First-principles data

At the r2SCAN level, hexagonal Ba3MgIr2O9 (space group P63/mmc) shows a Ba 5p PDOS per atom integrated over occupied states of 5.9, a centroid of the occupied Ba 5p PDOS (E_F = 0) of -11.72 eV, an Ir 5d PDOS per atom integrated over occupied states of 6.4, a centroid of the occupied Ir 5d PDOS (E_F = 0) of -4.72 eV, an O 2p PDOS per atom integrated over occupied states of 5.1 and a centroid of the occupied O 2p PDOS (E_F = 0) of -3.58 eV.
At the r²SCAN+U level, SrCrO3 (space group P21/m) shows a Cr 3d PDOS per atom integrated over occupied states of 4.0, an occupied Cr 3d band center relative to the valence band maximum of -3.68 eV, an O 2p PDOS per atom integrated over occupied states of 5.0 and an occupied O 2p band center relative to the valence band maximum of -3.30 eV.
According to r2SCAN, rhombohedral Ir3Ga2S2 (space group R-3m) has an Ir 5d PDOS per atom integrated over occupied states of 7.9, a centroid of the occupied Ir 5d PDOS (E_F = 0) of -2.97 eV, a Ga 4s PDOS per atom integrated over occupied states of 1.3, a centroid of the occupied Ga 4s PDOS (E_F = 0) of -6.67 eV, a Ga 4p PDOS per atom integrated over occupied states of 1.9 and a centroid of the occupied Ga 4p PDOS (E_F = 0) of -4.09 eV.
According to r2SCAN, orthorhombic La4AgSnO (space group Cmcm) has a Sn 5s PDOS per atom integrated over occupied states of 1.4, a centroid of the occupied Sn 5s PDOS (E_F = 0) of -7.04 eV, a Sn 5p PDOS per atom integrated over occupied states of 3.1, a centroid of the occupied Sn 5p PDOS (E_F = 0) of -1.67 eV, an O 2p PDOS per atom integrated over occupied states of 4.7 and a centroid of the occupied O 2p PDOS (E_F = 0) of -5.27 eV.
According to r2SCAN, monoclinic Sr3Ir4Zn2 (space group C2/m) has an Ir 5d PDOS per atom integrated over occupied states of 8.3, a centroid of the occupied Ir 5d PDOS (E_F = 0) of -2.75 eV, a Zn 3d PDOS per atom integrated over occupied states of 10 and a centroid of the occupied Zn 3d PDOS (E_F = 0) of -7.43 eV.
At the r2SCAN level, monoclinic LiErO2 shows an Er 5d PDOS per atom integrated over occupied states of 1.3, an occupied Er 5d band center relative to the valence band maximum of -2.08 eV, an O 2p PDOS per atom integrated over occupied states of 5.0 and an occupied O 2p band center relative to the valence band maximum of -1.45 eV.
At the r2SCAN level, tetragonal NbNiAuZn (space group P4mm) shows a Zn 3d PDOS per atom integrated over occupied states of 10 and a centroid of the occupied Zn 3d PDOS (E_F = 0) of -7.66 eV.
According to r2SCAN, Ta3VRu (space group C2/m) has a Ta 5d PDOS per atom integrated over occupied states of 4.0, a centroid of the occupied Ta 5d PDOS (E_F = 0) of -2.30 eV, a V 3d PDOS per atom integrated over occupied states of 3.9, a centroid of the occupied V 3d PDOS (E_F = 0) of -1.51 eV, a Ru 4d PDOS per atom integrated over occupied states of 7.3 and a centroid of the occupied Ru 4d PDOS (E_F = 0) of -3.17 eV.
At the r²SCAN+U level, monoclinic MgCoAs2O7 (space group P21/c) shows a Co 3d PDOS per atom integrated over occupied states of 7.2, an occupied Co 3d band center relative to the valence band maximum of -2.34 eV, an As 4s PDOS per atom integrated over occupied states of 0.5, an occupied As 4s band center relative to the valence band maximum of -9.51 eV, an As 4p PDOS per atom integrated over occupied states of 1.2 and an occupied As 4p band center relative to the valence band maximum of -5.62 eV.
At the r2SCAN level, tetragonal Ba2Au4InAl3 (space group P-4m2) shows a Ba 5p PDOS per atom integrated over occupied states of 6.0, a centroid of the occupied Ba 5p PDOS (E_F = 0) of -13.48 eV, an Au 5d PDOS per atom integrated over occupied states of 9.6, a centroid of the occupied Au 5d PDOS (E_F = 0) of -5.04 eV, an In 5s PDOS per atom integrated over occupied states of 1.4 and a centroid of the occupied In 5s PDOS (E_F = 0) of -5.46 eV.
At the r²SCAN+U+rVV10 level, monoclinic In5Ti2Cl12 (space group C2/m) shows an In 5s PDOS per atom integrated over occupied states of 1.7, an occupied In 5s band center relative to the valence band maximum of -3.58 eV, an In 5p PDOS per atom integrated over occupied states of 0.9, a Ti 3d PDOS per atom integrated over occupied states of 2.4, an occupied Ti 3d band center relative to the valence band maximum of -3.79 eV and a Cl 3p PDOS per atom integrated over occupied states of 5.4.
At the r2SCAN level, trigonal Ba2Au6Ge (space group P-3m1) shows a Ba 5p PDOS per atom integrated over occupied states of 6.0, a centroid of the occupied Ba 5p PDOS (E_F = 0) of -13.52 eV, an Au 5d PDOS per atom integrated over occupied states of 9.8, a centroid of the occupied Au 5d PDOS (E_F = 0) of -4.25 eV, a Ge 4s PDOS per atom integrated over occupied states of 1.7 and a centroid of the occupied Ge 4s PDOS (E_F = 0) of -8.35 eV.
According to r²SCAN+rVV10, orthorhombic Ca3Ni (space group Cmcm) has a Ni 3d PDOS per atom integrated over occupied states of 9.2 and a centroid of the occupied Ni 3d PDOS (E_F = 0) of -1.41 eV.
According to r²SCAN+rVV10, monoclinic C12H30I4N2 (space group C2/m) has an I 5p PDOS per atom integrated over occupied states of 5.4 and an occupied I 5p band center relative to the valence band maximum of -0.83 eV.
According to r²SCAN+rVV10, tetragonal Sr2Au4SnSb3 (space group P-4m2) has an Au 5d PDOS per atom integrated over occupied states of 9.7, a centroid of the occupied Au 5d PDOS (E_F = 0) of -5.09 eV, a Sn 5s PDOS per atom integrated over occupied states of 1.7, a centroid of the occupied Sn 5s PDOS (E_F = 0) of -7.07 eV, a Sn 5p PDOS per atom integrated over occupied states of 2.9 and a centroid of the occupied Sn 5p PDOS (E_F = 0) of -3.30 eV.
According to r2SCAN, orthorhombic Gd2S3 (gadolinium sesquisulfide) (space group Pnma) has a Gd 5d PDOS per atom integrated over occupied states of 1.8, a Gd 4f PDOS per atom integrated over occupied states of 7.1, an occupied Gd 4f band center relative to the valence band maximum of -4.48 eV, a S 3p PDOS per atom integrated over occupied states of 4.7 and an occupied S 3p band center relative to the valence band maximum of -2.20 eV.
According to r2SCAN, CuScS2 (space group P3m1) has a Cu 3d PDOS per atom integrated over occupied states of 9.7, an occupied Cu 3d band center relative to the valence band maximum of -2.20 eV, a Sc 3d PDOS per atom integrated over occupied states of 1.7, a S 3p PDOS per atom integrated over occupied states of 4.9 and an occupied S 3p band center relative to the valence band maximum of -3.76 eV.
At the r2SCAN level, TaNi12Sn3 (space group P4/mmm) shows a Ta 5d PDOS per atom integrated over occupied states of 4.1, a centroid of the occupied Ta 5d PDOS (E_F = 0) of -3.81 eV, a Ni 3d PDOS per atom integrated over occupied states of 8.9, a centroid of the occupied Ni 3d PDOS (E_F = 0) of -2.11 eV, a Sn 5s PDOS per atom integrated over occupied states of 1.5 and a centroid of the occupied Sn 5s PDOS (E_F = 0) of -8.79 eV.
At the r²SCAN+U level, alpha-MnB2O4 shows a Mn 3d PDOS per atom integrated over occupied states of 5.2, an occupied Mn 3d band center relative to the valence band maximum of -2.21 eV, a B 2p PDOS per atom integrated over occupied states of 1.1, an occupied B 2p band center relative to the valence band maximum of -6.79 eV, an O 2p PDOS per atom integrated over occupied states of 5.0 and an occupied O 2p band center relative to the valence band maximum of -4.25 eV.
According to r2SCAN, orthorhombic SrB2O4 (strontium metaborate) (space group Cccm) has a B 2p PDOS per atom integrated over occupied states of 1.0, an occupied B 2p band center relative to the valence band maximum of -4.73 eV, an O 2p PDOS per atom integrated over occupied states of 5.0 and an occupied O 2p band center relative to the valence band maximum of -2.74 eV.
At the r²SCAN+rVV10 level, triclinic C14H14N2S3 (space group P-1) shows a C 2p PDOS per atom integrated over occupied states of 2.8, an occupied C 2p band center relative to the valence band maximum of -5.10 eV, a H 1s PDOS per atom integrated over occupied states of 0.7, an occupied H 1s band center relative to the valence band maximum of -6.11 eV, a N 2p PDOS per atom integrated over occupied states of 3.3 and an occupied N 2p band center relative to the valence band maximum of -5.66 eV.
According to r2SCAN, triclinic Co2Sn13 (space group P-1) has a Co 3d PDOS per atom integrated over occupied states of 8.1, a centroid of the occupied Co 3d PDOS (E_F = 0) of -1.79 eV, a Sn 5s PDOS per atom integrated over occupied states of 1.5, a centroid of the occupied Sn 5s PDOS (E_F = 0) of -7.12 eV, a Sn 5p PDOS per atom integrated over occupied states of 2.5 and a centroid of the occupied Sn 5p PDOS (E_F = 0) of -3.20 eV.
At the r2SCAN level, tetragonal Rb2AmP4O12 (space group I-4) shows a P 3p PDOS per atom integrated over occupied states of 0.8, an occupied P 3p band center relative to the valence band maximum of -9.16 eV, an O 2p PDOS per atom integrated over occupied states of 4.5 and an occupied O 2p band center relative to the valence band maximum of -7.51 eV.
According to r2SCAN, tetragonal Zr2MoRu (space group P4/mmm) has a Zr 4d PDOS per atom integrated over occupied states of 3.0, a centroid of the occupied Zr 4d PDOS (E_F = 0) of -2.03 eV, a Mo 4d PDOS per atom integrated over occupied states of 5.4, a centroid of the occupied Mo 4d PDOS (E_F = 0) of -1.50 eV, a Ru 4d PDOS per atom integrated over occupied states of 7.4 and a centroid of the occupied Ru 4d PDOS (E_F = 0) of -2.31 eV.
At the r2SCAN level, monoclinic Cs2HgZn3F12 (space group C2/m) shows a Cs 5p PDOS per atom integrated over occupied states of 6.0, a centroid of the occupied Cs 5p PDOS (E_F = 0) of -5.45 eV, a Hg 5d PDOS per atom integrated over occupied states of 9.6, a centroid of the occupied Hg 5d PDOS (E_F = 0) of -5.12 eV, a Zn 3d PDOS per atom integrated over occupied states of 9.8 and a centroid of the occupied Zn 3d PDOS (E_F = 0) of -3.79 eV.
According to r2SCAN, tetragonal SrAgTeF (space group P4/nmm) has an Ag 4d PDOS per atom integrated over occupied states of 9.9, an occupied Ag 4d band center relative to the valence band maximum of -4.04 eV, a Te 5s PDOS per atom integrated over occupied states of 1.8, an occupied Te 5s band center relative to the valence band maximum of -10.95 eV, a Te 5p PDOS per atom integrated over occupied states of 5.1 and an occupied Te 5p band center relative to the valence band maximum of -2.27 eV.
According to r²SCAN+rVV10, monoclinic Ba3Sn2Sb4 (space group C2/c) has a Ba 5p PDOS per atom integrated over occupied states of 6.0, an occupied Ba 5p band center relative to the valence band maximum of -13.56 eV, a Sn 5s PDOS per atom integrated over occupied states of 1.4, an occupied Sn 5s band center relative to the valence band maximum of -7.70 eV, a Sn 5p PDOS per atom integrated over occupied states of 2.5 and a Sb 5s PDOS per atom integrated over occupied states of 1.7.
According to r2SCAN, rhombohedral K2Hf(BO3)2 (space group R-3m) has an O 2p PDOS per atom integrated over occupied states of 5.0 and an occupied O 2p band center relative to the valence band maximum of -2.95 eV.
According to r2SCAN, NaCaNi (space group P-3m1) has a Ni 3d PDOS per atom integrated over occupied states of 9.0 and a centroid of the occupied Ni 3d PDOS (E_F = 0) of -1.91 eV.
At the r2SCAN level, rhombohedral Sc4RhAgGa2 (space group R-3m) shows a Sc 3d PDOS per atom integrated over occupied states of 1.8, a centroid of the occupied Sc 3d PDOS (E_F = 0) of -2.00 eV, a Rh 4d PDOS per atom integrated over occupied states of 8.4, a centroid of the occupied Rh 4d PDOS (E_F = 0) of -2.73 eV, an Ag 4d PDOS per atom integrated over occupied states of 9.7 and a centroid of the occupied Ag 4d PDOS (E_F = 0) of -5.35 eV.
At the r2SCAN level, orthorhombic Ce2ZrS5 (space group Pnma) shows a Ce 5d PDOS per atom integrated over occupied states of 1.8, a Ce 4f PDOS per atom integrated over occupied states of 1.2, an occupied Ce 4f band center relative to the valence band maximum of -0.41 eV, a Zr 4d PDOS per atom integrated over occupied states of 2.5, a S 3p PDOS per atom integrated over occupied states of 4.6 and an occupied S 3p band center relative to the valence band maximum of -3.38 eV.
According to r2SCAN, tetragonal La3Cu4P4F2 (space group I4/mmm) has a P 3p PDOS per atom integrated over occupied states of 4.0, a centroid of the occupied P 3p PDOS (E_F = 0) of -3.54 eV, a F 2p PDOS per atom integrated over occupied states of 5.5 and a centroid of the occupied F 2p PDOS (E_F = 0) of -7.27 eV.